Simulation summary

According to rVV10, Sr4BrCl3I4 [P1] has a volumetric mass density of 3.693 g/cm3, a mean nearest-neighbour (NN) spacing of 3.043 Å, a cell length a of 7.393 Å, a cell parameter along the b axis of 8.357 Å, a c lattice constant of 9.177 Å and an average nearest-neighbor distance around Br (CN = 3) of 3.047 Å.
According to r²SCAN, RbH2I [Pmmn] has a volumetric mass density of 2.752 g/cm3, a mean nearest-neighbour (NN) spacing of 2.153 Å, a cell length a of 5.087 Å, a cell parameter along the b axis of 5.277 Å, a c lattice constant of 9.637 Å and an average of the 14 shortest interatomic distances from the Rb site of 3.941 Å.
At the r²SCAN level, Ag7In [Fm-3m] shows a volumetric mass density of 10.15 g/cm3, a mean nearest-neighbour (NN) spacing of 2.931 Å, a cell length a of 8.289 Å and an average of the 12 shortest interatomic distances from the Ag site of 2.931 Å.
At the r²SCAN+D3(BJ) level, selenium (Se) [C2221] shows a volumetric mass density of 4.466 g/cm3, a mean nearest-neighbour (NN) spacing of 2.265 Å, a cell length a of 5.481 Å, a cell parameter along the b axis of 8.532 Å, a c lattice constant of 5.024 Å and a mean radius of the first coordination shell around the selenium site of 2.265 Å. When Se (metallic, P3121) is measured, the density is 4.79 g/cm³ (298 K).
According to r²SCAN, lutetium arsenate (LuAsO4) [I41/amd] (under 6 GPa) has a volumetric mass density of 7.167 g/cm3.
At the r²SCAN+D3(BJ) level, YBiS2Se [P2/m] shows a volumetric mass density of 5.462 g/cm3, a mean nearest-neighbour (NN) spacing of 2.731 Å, a cell length a of 7.064 Å, a cell parameter along the b axis of 4.050 Å, a c lattice constant of 9.676 Å and a cell angle beta (conventional cell) of 104.4 °.
According to r²SCAN, AlBiO3 [C2/m] has a volumetric mass density of 7.746 g/cm3, a mean nearest-neighbour (NN) spacing of 1.935 Å, a cell length a of 9.666 Å, a cell parameter along the b axis of 3.876 Å, a c lattice constant of 6.581 Å and a cell angle beta (conventional cell) of 99.08 °. When AlBiO3 (perovskite, R3c) is measured, the density is 8.201 g/cm³ (from unit-cell volume).
At the r²SCAN+rVV10 level, FeC2N2SeS [Cm] (remark: not the ground state) shows a volumetric mass density of 3.006 g/cm3, a mean nearest-neighbour (NN) spacing of 1.442 Å, a cell length a of 10.66 Å, a cell parameter along the b axis of 3.764 Å, a c lattice constant of 6.160 Å and a cell angle beta (conventional cell) of 102.0 °.